{"compound": "rubidium tetrathiomolybdate(001)", "space_group": "Pnma, no. 62", "system": "Rb termination above 2 S, from the bulk band edges", "method": "r2SCAN+rVV10", "ionization energy [eV]": 5.2}
{"compound": "MgCdSi2P4", "space_group": "I-4", "system": "Mg vacancy", "method": "DD-RSH-CAM", "remark": "further charges may be stable", "ε(4+/3+) − Ev [eV]": 0.39, "Ec − ε(4+/3+) [eV]": 1.81, "ε(3+/0) − Ev [eV]": 0.51, "Ec − ε(3+/0) [eV]": 1.70, "ε(0/-) − Ev [eV]": 0.67, "Ec − ε(0/-) [eV]": 1.54}
{"compound": "Ga4 Sc1 Ti2(100)", "space_group": "I4/mmm, no. 139", "system": "2 Ga termination above ScTi2", "method": "r2SCAN", "mean of the two principal surface stresses (tension positive) [N/m]": 2.6}
{"compound": "InAlSb2", "space_group": "P-4m2", "system": "Cr on In's site, in the growth that favours it most", "method": "r2SCAN+rVV10 with HSE06 band edges", "defect formation energy E^f for a mid-gap Fermi level [eV]": 1.27}
{"compound": "aluminum niobate(011)", "space_group": "P2/c, no. 13", "system": "O termination above Al, from the bulk band edges", "method": "r2SCAN", "conduction band minimum below the vacuum level [eV]": 3.5}
{"compound": "Fe1 Ir3", "space_group": "Pm-3m, no. 221", "system": "single tellurium impurity atom", "method": "r2SCAN", "remark": "it replaces Ir; with a chemical potential of -0.03 eV for the replaced atom", "enthalpy of solution from the pure element [eV]": 1.34}
{"compound": "B2 C2 Mg1(112)", "space_group": "Cmce, no. 64", "system": "a half-occupied layer of B4C2 termination above C, from the bulk band edges", "method": "HSE06", "conduction band minimum below the vacuum level [eV]": 3.4}
{"compound": "B-tantalum pentoxide", "system": "point defect As(Ta)", "method": "r2SCAN with HSE06 band edges", "number of unpaired electrons (q = +2)": 0.00, "number of unpaired electrons (q = +1)": 1, "number of unpaired electrons (q = 0)": 0.00, "number of unpaired electrons (q = -2)": 0.00}
{"compound": "Ca1 Ni1 Si2 Zn1(112)", "space_group": "I-4m2, no. 119", "system": "Si termination above CaNiZn", "method": "r2SCAN", "Δz of surface Si (positive away from the slab center) [Å]": 0.03}
{"compound": "spinel ZnGa2O4", "space_group": "Fd-3m", "system": "self-trapped electron", "method": "r2SCAN", "remark": "no self-trapped carrier was found", "trapping energy [eV]": 0.00}
{"compound": "SrCaNF", "space_group": "R3m", "system": "Sr vacancy, in the growth that favours it most", "method": "r2SCAN with HSE06 band edges", "ΔEf(q = +4) with the Fermi energy at the VBM [eV]": -0.65, "ΔEf(q = +3) with the Fermi energy at the VBM [eV]": 0.20, "ΔEf(q = +1) with the Fermi energy at the VBM [eV]": 1.99, "ΔEf(q = 0) with the Fermi energy at the VBM [eV]": 3.89, "ΔEf(q = -1) with the Fermi energy at the VBM [eV]": 4.30, "ΔEf(q = -2) with the Fermi energy at the VBM [eV]": 5.48}
{"compound": "Mg4 N12 P6 Se1(211)", "space_group": "I-43m, no. 217", "system": "a half-occupied layer of N termination above 2 P, from the bulk band edges", "method": "r2SCAN", "conduction band minimum below the vacuum level [eV]": 1.8}